DFT results

When BaTiO3 (P4mm) is measured, the electron mass is 6.5 m_e. BaTiO3 (Amm2) was studied in r2SCAN, where its CBM effective mass equals 0.79 mₑ.
Within PET-OMat-S (machine-learned potential), LaCsS2 (R-3m) is found to have a volume per atom of 33.1 Å^3/atom.
Within PBEsol+DMFT, Ga2CoMgBa (P4/mmm) is found to have a highest long-lived on-site d-electron moment in the paramagnetic (PM) phase of 0.146 μ_B, a largest unscreened (instantaneous) d-shell local moment of 1.343 μ_B and a mass enhancement m*/m of 1.172.
Pd2V5Nb5 (Pmma) (2/2 SL) was studied in PBEsol, where its enthalpy of formation equals -0.05 eV/atom.
PbSnCa2AsP (P4mm) (1/1 SL) was studied in PBEsol, where its stiffness matrix element C33 equals 85.25 GPa, its stiffness matrix element C44 equals 19.76 GPa, its Hill-averaged Poisson ratio equals 0.267, its speed of sound (longitudinal, polycrystalline) equals 3.845 km/s, its speed of sound (shear waves, polycrystal) equals 2.169 km/s and its elastic-constant Debye temperature TD equals 241.1 K.
MgCa3N (Pm-3m) was studied in r2SCAN, where its cell parameter a equals 5.000 Å, its ρ equals 2.106 g/cc, its mean distance to the closest neighbouring atom equals 2.707 Å and its mean separation ⟨d⟩ between nitrogen and its 6 closest neighbors equals 2.500 Å.
Within PBEsol+DMFT, RuCo2Cr (I-4m2) is found to have a highest long-lived on-site d-electron moment in the paramagnetic (PM) phase of 0.399 μ_B, a largest unscreened (instantaneous) d-shell local moment of 2.054 μ_B and a mass enhancement m*/m of 1.532.
Within PBEsol, In4RhPt (Pmmn) (2/2 SL) is found to have a volume per atom of 21.2 Å^3/atom.
Rb6TeSe5 (P31m) was studied in rMGGAC, where its optical transition energy (median) equals 6.881 eV.
ScInN2 (P-4m2) (1 + 1 superlattice) was studied in LDA, where its elastic-constant Debye temperature TD equals 397.1 K.
ordered Ba0.5Sr0.5At2 (P-3m1) (1/1 SL) was studied in HSE06+D3, where its ρ equals 5.564 g/cc, its mean distance to the closest neighbouring atom equals 3.460 Å, its cell parameter a equals 5.005 Å, its c-axis length equals 14.65 Å, its mean separation ⟨d⟩ between strontium and its 6 closest neighbors equals 3.410 Å and its mean separation ⟨d⟩ between barium and its 6 closest neighbors equals 3.510 Å.
Within PBEsol, ZnAuPtPd (P4/mmm) (1/1 SL) is found to have an incompressibility of 194 GPa.
Within rVV10, ordered Ta0.5Nb0.5S2 (R3m) (2/2 SL) is found to have an enthalpy of formation of -1.15 eV/atom.
InAl2GaAs2Sb2 (P1) was studied in PBEsol, where its directionally averaged hole effective mass (harmonic mean) equals 0.107 mₑ.
When TiB2 (P6/mmm) is measured, the band gap is 0 eV (a metal, no gap). AlB2-type TiB2 (P6/mmm) was studied in r2SCAN+rVV10, where its calculated E_gap equals 0.00 eV.
Sr2Mg4CuAu (C2/m) (2 + 2 superlattice) was studied in PET-MAD-S 1.6 (machine-learned potential), where its enthalpy of formation equals -0.30 eV/atom.